{"compound": "K2RaSnTe4", "space_group": "I-42m", "method": "r2SCAN+rVV10", "Vzz(K) [×10²¹ V/m²]": -1.72, "quadrupole asymmetry parameter for potassium": 0.48, "K NQCC (absolute value) [MHz]": 2.50, "maximum potassium nuclear quadrupole resonance (NQR) frequency [MHz]": 1.30, "Vzz(Ra) [×10²¹ V/m²]": -18.7, "quadrupole asymmetry parameter for radium": 0.00}
{"compound": "AlLaGe", "space_group": "I41md", "method": "DFT-r2SCAN", "Vzz(La) [×10²¹ V/m²]": 1.81, "quadrupole asymmetry parameter for lanthanum": 0.80, "La NQCC (absolute value) [MHz]": 9.02, "maximum lanthanum nuclear quadrupole resonance (NQR) frequency [MHz]": 1.80, "Vzz(Al) [×10²¹ V/m²]": -0.87, "quadrupole asymmetry parameter for aluminum": 0.43}
{"compound": "C15H15F2N3O4S", "space_group": "P-1", "method": "r2SCAN+rVV10", "Vzz(S) [×10²¹ V/m²]": -20.1, "quadrupole asymmetry parameter for sulfur": 0.40, "S NQCC (absolute value) [MHz]": 33.8, "maximum sulfur nuclear quadrupole resonance (NQR) frequency [MHz]": 17.3}
{"compound": "AlHf4N2S", "space_group": "P-6m2", "method": "DFT-r2SCAN", "Vzz(Al) [×10²¹ V/m²]": -4.56, "quadrupole asymmetry parameter for aluminum": 0.00, "Al NQCC (absolute value) [MHz]": 16.2, "maximum aluminum nuclear quadrupole resonance (NQR) frequency [MHz]": 4.85, "Vzz(N) [×10²¹ V/m²]": -0.04, "quadrupole asymmetry parameter for nitrogen": 0.00}
{"compound": "Ba3Mg4Zn4", "space_group": "I-43m", "method": "DFT-r2SCAN", "Vzz(Ba) [×10²¹ V/m²]": -6.30, "quadrupole asymmetry parameter for barium": 0.00, "Ba NQCC (absolute value) [MHz]": 35.9, "maximum barium nuclear quadrupole resonance (NQR) frequency [MHz]": 18.0, "Vzz(Mg) [×10²¹ V/m²]": -0.45, "quadrupole asymmetry parameter for magnesium": 0.00}
{"compound": "PuAu2Zn3", "space_group": "P6/mmm", "method": "DFT-r2SCAN", "Vzz(Zn) [×10²¹ V/m²]": -4.48, "quadrupole asymmetry parameter for zinc": 0.93, "Zn NQCC (absolute value) [MHz]": 13.2, "maximum zinc nuclear quadrupole resonance (NQR) frequency [MHz]": 3.53}
{"compound": "NbZr2Sc3N6", "space_group": "C2/m", "method": "DFT-r2SCAN", "Vzz(Zr) [×10²¹ V/m²]": -1.32, "quadrupole asymmetry parameter for zirconium": 0.08, "Zr NQCC (absolute value) [MHz]": 5.61, "maximum zirconium nuclear quadrupole resonance (NQR) frequency [MHz]": 1.68, "Vzz(Nb) [×10²¹ V/m²]": -1.22, "quadrupole asymmetry parameter for niobium": 0.59}
{"compound": "TaBiO4", "space_group": "Cm", "method": "DFT-r2SCAN", "Vzz(Bi) [×10²¹ V/m²]": 37.5, "quadrupole asymmetry parameter for bismuth": 0.88, "Bi NQCC (absolute value) [MHz]": 383, "maximum bismuth nuclear quadrupole resonance (NQR) frequency [MHz]": 59.6, "Vzz(Ta) [×10²¹ V/m²]": 14.6, "quadrupole asymmetry parameter for tantalum": 0.30}